Compound, Case, Method, Remark, Result
amorphous InGaZnO_x (In/Ga/Zn molar ratio 10/1/1), "O atom (neighbours In at 2.07 Å (which has 5 O), In at 2.12 Å (5 O), In at 2.16 Å (5 O); 2.6 Å from the defect) at an O vacancy (charge +2; the missing O was bonded to 3 In and 1 Zn; nearest metals Zn at 2.3 Å, In at 2.3 Å, In at 2.4 Å, In at 2.7 Å and Zn at 3.1 Å)", r2SCAN ΔSCF, "not checked against measurements; a learned potential made the glass; without the cell's charged background, about 0.2 eV higher per unit of positive charge", ΔEB(O 1s) with respect to the pristine-film O average 0.37 eV
amorphous InGaZnO_x (In/Ga/Zn molar ratio 1/1/4), "O atom (of a hydroxyl; neighbours Zn at 2.07 Å (which has 4 O), In at 2.22 Å (5 O); H at 0.998 Å; 1.0 Å from the defect) at interstitial H (charge +1; as a hydroxyl; nearest metals Zn at 2.5 Å, In at 2.6 Å, Ga at 2.7 Å, In at 2.8 Å and Zn at 2.9 Å)", r2SCAN ΔSCF, "a learned potential made the glass; without the cell's charged background, about 0.2 eV higher per unit of positive charge", ΔEB(O 1s) with respect to the pristine-film O average 0.24 eV
amorphous In-Ga oxide (In:Ga = 1:1), "O atom (of a hydroxyl; neighbours In at 2.13 Å (which has 5 O), In at 2.26 Å (6 O), In at 2.56 Å (6 O); H at 0.979 Å; 0.98 Å from the defect) at interstitial H (charge -1; as a hydroxyl; nearest metals In at 2.7 Å, In at 2.7 Å, Ga at 2.9 Å, In at 3.0 Å and In at 3.0 Å)", r2SCAN ΔSCF, "a learned potential made the glass; metals trap two of the electrons, and in HSE06 such forms are almost never as stable as charge +1; without the cell's charged background, about 0.2 eV higher per unit of positive charge", ΔEB(O 1s) with respect to the pristine-film O average 1.05 eV
a-Si3N4 surface at coverages of 4.3 nm⁻² for NH2 and 4.3 nm⁻² for NH, "O atom (bonded to O, and to N of the surface) of intact adsorbed O3, adsorbate coverage of 0.86 per nm²", PBEsol ΔSCF on r2SCAN+rVV10 geometries, "not checked against measurements; one small patch, and a learned potential made the glass; the surface is metastable, as it has a lower form; at best metastable, as a reacted form is lower; less sure, as electrons probably drifted into a level that the hole pulls down", O 1s XPS chemical shift referenced to the O-bonded O atom of gas-phase O3 -4.41 eV
amorphous Al2O3 on an amorphous InGa3Zn2O8 substrate, "O atom (bonded to 1 Al at 1.81 Å, 1 Ga at 1.89 Å and 1 Zn at 1.95 Å; 3.0 Å from the defect's centre; 0.2 Å into the amorphous InGa3Zn2O8 from the interface) at interstitial H (charge +1; 0.7 Å into the amorphous InGa3Zn2O8 from the interface) in a stack", r2SCAN ΔSCF on HSE06 geometries, atoms' shifts narrowly missed their lab check; one small model of the interface; includes a wider rearrangement of the stack, O 1s BE shift vs. the same atom without the defect 1.52 eV
OH-terminated amorphous InGaZnO4 (6.9 OH nm⁻²), "O atom (bonded to H and C; donating an H bond to O) of intact adsorbed acetic acid, adsorbate coverage of 0.86 per nm²", r2SCAN ΔSCF on r2SCAN+rVV10 geometries, "not checked against measurements; one small patch, and a learned potential made the glass; the surface is metastable, as it has a lower form", O 1s CLS vs. gaseous AcOH (O site bonded to H and C) -1.83 eV; initial-state part of the O 1s shift (relative to O bonded to H and C in gaseous AcOH) -0.03 eV; final-state (screening) part of the O 1s shift (relative to O bonded to H and C in gaseous AcOH) -1.80 eV
"hydroxylated anatase TiO2(001), with 4.7 terminal OH per nm²", "O atom (in C9H21O6Ti; bonded to H and O; donating an H bond to O) of the adsorbed product of the step O-Ti(OiPr)3* + O3 → O-Ti(OiPr)2(OCMe2-OOOH)* (earlier: Ti(OiPr)4 binds at O-H and loses OiPr as iPrOH), coverage 0.78 per nm²", HSE06 ΔSCF on r2SCAN+rVV10 geometries, "not checked against measurements; the real surface's full reconstruction is left out; the product may have lower forms; less sure, as electrons probably drifted into a level that the hole pulls down", O 1s XPS chemical shift referenced to the O-bonded O atom of gas-phase O3 -2.60 eV
Si(001) channel with Al-doped HfO2/SiO2 as gate dielectric, O atom (bonded to 2 Si at 1.60 to 1.64 Å with an angle of 152°; 3.3 Å from the defect's centre; 1.0 Å into the amorphous SiO2 from the Si/SiO2 interface at the channel's upper face) at a Si dangling bond (backed by three Si) (charge 0; spin moment 1 μB; 0.7 Å into the Si from the Si/SiO2 interface at the channel's upper face) in a stack, PBEsol ΔSCF on HSE06 geometries, atoms' shifts narrowly missed their lab check; one small model of the interface; the mean of any spin-split line, O 1s BE shift vs. the same atom without the defect -0.05 eV
α-cristobalite SiO2(101) with 4.9 Q³ silanols/nm², "O atom (bonded to O and Si of the surface) of adsorbed atomic O, adsorbate coverage of 0.61 per nm²", r2SCAN ΔSCF on r2SCAN+rVV10 geometries, "not checked against measurements; at best metastable, as a reacted form is lower; a bond of the surface opens; less sure, as electrons probably drifted into a level that the hole pulls down", "O 1s CLS relative to O coordinated to 2 H in an isolated H2O molecule -1.04 eV; electronic relaxation part of the oxygen 1s XPS shift, referenced to O attached to 2 H in H2O vapour -2.86 eV"
amorphous HfO2 on amorphous InGa3Zn2O8, O atom (bonded to 3 Ga at 1.86 to 2.02 Å and 1 Zn at 2.12 Å; 6.3 Å into the amorphous InGa3Zn2O8 from the interface) in a stack, PBEsol ΔSCF on HSE06 geometries, atoms' shifts narrowly missed their lab check; one small model of the interface, "O 1s binding energy shift relative to the average inside the amorphous InGa3Zn2O8 0.98 eV; O 1s binding-energy shift in the initial-state approximation, referenced to the mean line inside the amorphous InGa3Zn2O8 layer 0.91 eV; electronic relaxation contribution to the O 1s BE shift from the average over interior oxygen atoms of the amorphous InGa3Zn2O8 0.07 eV"
Al2O3/SiO2 on a (001)-oriented silicon substrate, O atom (bonded to 1 Si at 1.59 Å and 1 Al at 1.71 Å with an angle of 114°; 2.2 Å into the amorphous SiO2 from the SiO2/Al2O3 interface nearest the channel's lower face) in a stack, r2SCAN ΔSCF on HSE06 geometries, atoms' shifts narrowly missed their lab check; one small model of the interface, O 1s BE shift (vs. mean line inside the a-SiO2 on top of the channel) -1.31 eV
Al2O3 on Al0.25Ga0.75N(0001), O atom (bonded to 3 Al at 1.75 to 1.83 Å; 2.4 Å from the defect's centre; 1.3 Å into the amorphous Al2O3 from the interface at the N face (000-1) of Al0.25Ga0.75N) at an O vacancy (charge 0; 2.9 Å into the amorphous Al2O3 from the interface at the N face (000-1) of Al0.25Ga0.75N) in a stack, PBEsol ΔSCF on HSE06 geometries, atoms' shifts narrowly missed their lab check; one small model of the interface; the glass has partly ordered, "O 1s BE shift vs. the same atom without the defect -0.11 eV; O 1s binding-energy shift excluding final-state screening, vs. the same atom with no defect 0.11 eV; final-state component of the O 1s CLS vs. the same atom in the defect-free cell -0.22 eV"